Computed values

* disordered RuO2 layer on Ru(0001), with 3.8 OH per nm² (a model of ruthenium's native oxide) versus amorphous SiO2 with 4.1 OH per nm², initial uptake of HfCl4 after the inhibitor bis(dimethylamino)dimethylsilane (100 Pa; a layer with a one-molecule gap in each cell wherever it stays), precursor at 10 Pa: transition-state theory on rev-vdW-DF2//r2SCAN+rVV10 (no better than guessing on published processes) (remark: this method missed its lab check on sticking probabilities; first steps on ideal surfaces, not a film's selectivity; one patch of a glass that a learned potential made; the slab has a lower form; this approach missed its lab check on selectivity; uptake on SiO2 may be too high; uptake on oxidised Ru is rough) orders of magnitude in uptake-rate ratio, oxidized Ru over SiO2, at 150 °C 2.3, orders of magnitude in uptake-rate ratio, oxidized Ru over SiO2, at 250 °C 2.8
* loss of the CH3NC(CH3)NCH2 ligand from Ru(CH3NC(CH3)NCH2)* to the Ru(0001) surface, leaving Ru*: rev-vdW-DF2 (remark: this method puts whole depositions too far uphill) ΔE_rxn (species adsorbed separately) -0.22 eV
* Lu,Nb-codoped polar orthorhombic HfO2 (Pca2₁) with 6.25% Lu and 6.25% Nb on the cation sites, stress-free, one quasi-random Hf28Lu2Nb2O64 cell, uniform polarization reversal through the tetragonal structure: HSE06 on r2SCAN+rVV10 geometries calculated energy band gap (at the transition state) 4.8 eV
* AlN (0001) face with adsorbed fluorine (F/top-layer Al atomic ratio = 0.75), surface Al atom (bonded to 3 N, and to Cl of the adsorbate; 1.8 Å below the adsorbate-free surface's top heavy atom) beside reacted SiCl4 (split into Cl3Si (on F) and Cl (on Al)), coverage 1.00 per nm²: HSE06 ΔSCF on r2SCAN+rVV10 geometries (remark: its lab check passed, but had no case like this; the slab has an unscreened polarization field; the slab's own field lowers the top's lines by roughly 0.55 eV against the substrate's; other products may be lower) Al 2p3/2 CLS relative to the substrate component 0.60 eV
* quartz (SiO2) (P3_221, trigonal), H_i-C_Si, charge -1, C1 symmetry, local vibrational mode: the 4th highest of 6, in a phonon gap: r2SCAN (remark: its lab check passed, but had no case like this) harmonic vibrational frequency shift on substituting ¹³C for the defect's ¹²C -10.8 cm-1
* ferroelectric NbLiO3, Zr_Nb center: r2SCAN Q_Bader(Zr), q = +3 2.64 e, Q_Bader(Zr), q = -1 2.67 e
* amorphous indium zinc oxide with an atomic In:Zn ratio of 1:3, In atom (neighbours O at 2.04, 2.04, 2.11 and 2.22 Å; nearest metal Zn at 2.96 Å; 2.32 Å from the defect) at an O vacancy (charge +1; the missing O was bonded to 2 In and 1 Zn; nearest metals Zn at 1.8 Å, In at 2.2 Å, In at 2.3 Å, Zn at 3.2 Å and Zn at 3.3 Å): r2SCAN (remark: not checked against measurements; a learned potential made the glass; it may ionize in a larger cell; this method's Ga and In couplings were 30 to 70% too small in two measured radicals; the isotropic part lacks core polarization; this form is never the stable one in HSE06) ¹¹⁵In isotropic hyperfine coupling constant 160 MHz, principal ¹¹⁵In hyperfine coupling constant of least magnitude 151 MHz, intermediate-magnitude principal value of the ¹¹⁵In hyperfine tensor 152 MHz, principal ¹¹⁵In hyperfine coupling constant of greatest magnitude 177 MHz
* conversion of Ti(OH)3(NHTi(OH)3) and NH3 into 2 Ti(OH)3(NH2) in water, undissociated molecules at 1 mol/L in pure water, no explicit solvent: DLPNO-CCSD(T)/CBS//B3LYP-D4 plus ωB97M-V/SMD solvation (remark: checked against only a few measurements) Gibbs free energy of reaction at 25 °C -88.4 kJ/mol
* [Zr(OH)2(H2O)6]²⁺(aq) + HF(aq) ⇌ [ZrF(OH)(H2O)6]²⁺(aq) + H2O: DLPNO-CCSD(T)/CBS//B3LYP-D4 plus ωB97M-V/SMD solvation with no outer waters (remark: not checked against measurements, and ωB97M-V/SMD's mean absolute error on binding constants is 8.1 log units) common logarithm of the reaction equilibrium constant at 25 °C 10.0
* Ge-I, I_Ge center, in the growth that favours it most, with chemical potentials relative to the elements of -1.06 eV for I and 0 eV for Ge: r2SCAN with HSE06 band edges (remark: an unsure finite-size correction; not checked against measurements) ΔEf(q = +3) with the Fermi energy at the VBM 4.15 eV, ΔEf(q = +2) with the Fermi energy at the VBM 3.99 eV, ΔEf(q = +1) with the Fermi energy at the VBM 4.22 eV, ΔEf(q = 0) with the Fermi energy at the VBM 4.77 eV, ΔEf(q = -3) with the Fermi energy at the VBM 7.48 eV, formation energy (EF = Eg/2) 4.60 eV
* amorphous indium gallium oxide with an atomic In:Ga ratio of 1:5, In atom (bonded to 5 O and 1 H; to 6 O without the defect; 2.01 Å from the defect) at an O vacancy holding two H (charge 0; as two H on metals; the missing O was bonded to 1 In and 3 Ga; nearest metals Ga at 2.1 Å, Ga at 2.1 Å, In at 2.3 Å, Ga at 2.8 Å and In at 3.5 Å): r2SCAN (remark: such values missed their lab check, which had only other elements; a learned potential made the glass) ¹¹⁵In quadrupolar coupling constant C_Q -139 MHz, EFG tensor asymmetry 0.78
* m-HfO2, Na_Hf center, net spin 1 μB at charge -2 and 0 μB at charge -3: r2SCAN (remark: one charge is never the lowest (negative U); from an extrapolated curve; such values missed their lab check) lattice relaxation energy in charge state -2, starting from the relaxed structure of charge state -3 0.95 eV, Huang–Rhys factor S for relaxation in charge state -2 from the geometry of charge state -3 29
* pristine Mo(110), (1-ethyl-1,4-cyclohexadiene)(ethylbenzene)ruthenium adsorbed, 1.12 nm² cell, gas at 10 Pa: transition-state theory on rev-vdW-DF2//r2SCAN+rVV10 (remark: this method missed its lab check on desorption; crowded by its periodic images; the adsorbed molecule has a nearly broken bond) common logarithm of the fraction of sites occupied by the intact molecule at equilibrium at 250 °C, disregarding reactions 0.0
* decomposition of surface-bound N2 to 2 surface-bound nitrogen atoms on the W(110) facet: harmonic transition-state theory on optB88-vdW//rev-vdW-DF2 (remark: the same calculation in rev-vdW-DF2 missed its lab check on barriers) base-10 logarithm of the forward reaction rate constant in s⁻¹ at 200 °C 10.3, base-10 logarithm of the forward reaction rate constant in s⁻¹ at 300 °C 10.8, base-10 logarithm of the forward reaction rate constant in s⁻¹ at 400 °C 11.2, base-10 logarithm of the per-site reverse rate constant in s⁻¹ at 300 °C and unit coverages -8.8, log10 of the reactive sticking probability at 300 °C 0.0
* Ba2NaO (Cmme, orthorhombic), r2SCAN structure, axes a < c < b: HSE06 (remark: without dispersion, so weakly bound layers or chains may lie too far apart) average Fermi velocity 5.21 ×10⁵ m/s
* pair of neutral Ru and I atoms in vacuum, lowest electronic state found, head-on collision, by centre-of-mass energy: scalar-relativistic MP2 (remark: not checked against measurements) closest-approach distance at 1000 eV 0.715 Å, closest-approach distance at 3000 eV 0.516 Å
* MFM capacitor at V = 0 (film: Pca21 Hf0.5Zr0.5O2 (001), both electrodes: Pt (111)), 8 cation planes thick, ordered alloy, fcc Pt strained to fit the film, abrupt single-domain model, polarization counted from cubic fluorite: PBEsol on r2SCAN+rVV10 geometries (remark: not checked against measurements; the electrode is strained by up to 5.7%; an electrode reconstructed) out-of-plane electric field Ez inside the film (negative if antiparallel to P) 0.7 MV/cm
* tetragonal (P42/nmc) Hf0.5Zr0.5O2 with Sr on 3.12% of the cation sites and compensating vacancies on 1.56% of the O sites, clamped to the polar phase's (001) plane at -1% biaxial strain, in its own lowest orientation, one quasi-random Zr16Hf15SrO63 cell: r2SCAN (remark: not checked against measurements; the tetragonal cell is distorted, and is tetragonal only on average) shortest pseudocubic lattice parameter 5.007 Å, intermediate axis length of the pseudocubic unit cell 5.138 Å, max(apc, bpc, cpc) 5.225 Å
* AlIr (Pm-3m, cubic), free-standing 0.64 nm thick (110) film, 3 atomic layers, with 7.9 O atoms/nm² adsorbed in an ordered layer on the top face: r2SCAN (remark: not checked against measurements) surface binding energy per adsorbed O atom with respect to ½ O2 (negative if favourable, not ZPE-corrected) -3.07 eV
* an isolated pair of neutral H and Fe atoms, lowest electronic state found, head-on collision, by centre-of-mass energy: scalar-relativistic LDA (remark: not checked against measurements) closest-approach distance at 1 eV 1.009 Å, closest-approach distance at 3 eV 0.937 Å, closest-approach distance at 10 eV 0.790 Å, closest-approach distance at 30 eV 0.612 Å, closest-approach distance at 100 eV 0.4249 Å, closest-approach distance at 300 eV 0.2816 Å
* metathesis reaction NbF5 + Al(CH3)3 → Nb(CH3)F4 + Al(CH3)2F in the gas phase: transition-state theory with Eckart tunneling on r2SCAN-D4//ωB97X-D3(BJ) (remark: not checked against measurements; in ωB97M-V at 300 °C it's limited by collisions, so only an upper bound; overstated, as the saddle lies below the reactants) log10 k at 100 °C (high-pressure limit, k in cm³ molecule⁻¹ s⁻¹) -9.5, log10 k at 200 °C (high-pressure limit, k in cm³ molecule⁻¹ s⁻¹) -9.5, log10 k at 300 °C (high-pressure limit, k in cm³ molecule⁻¹ s⁻¹) -9.5, log10 k at 400 °C (high-pressure limit, k in cm³ molecule⁻¹ s⁻¹) -9.6
* H-terminated Si(100)-(2×1) (one H per dimer atom), F atom (in F2S; bonded to S; one of 2 alike) of reacted SF4 (split into F2S (on Si) and 2 × F (on Si)), coverage 0.85 per nm²: r2SCAN ΔSCF on r2SCAN+rVV10 geometries (remark: its lab check passed, but had no case like this; other products may be lower) F 1s BE (vs. E_vac of the adsorbate-free surface, one-point calibration to experiment) 689.28 eV
* PO2 + Br⁻ channel of DEA to gaseous PO2Br: CCSD(T)//ωB97X-D3(BJ) (remark: not checked against measurements) thermochemical threshold Eth(0 K) -0.48 eV
* a-InGaZnO4 at a low density of 5.53 g/cm³, In atom (neighbours O at 2.05, 2.06, 2.10 and 2.11 Å; H at 2.43 Å; nearest metal Zn at 3.18 Å; 2.43 Å from the defect) at interstitial H (charge 0; as H on metal; nearest metals Zn at 1.7 Å, In at 2.4 Å, Zn at 2.7 Å, Zn at 3.0 Å and Zn at 3.8 Å): LAK on r2SCAN geometries (remark: a learned potential made the glass; the structure isn't a minimum in HSE06; the isotropic part lacks core polarization; this form is never the stable one in HSE06) ¹¹⁵In isotropic hyperfine coupling constant -124 MHz, principal ¹¹⁵In hyperfine coupling constant of least magnitude -120 MHz, intermediate-magnitude principal value of the ¹¹⁵In hyperfine tensor -125 MHz, principal ¹¹⁵In hyperfine coupling constant of greatest magnitude -128 MHz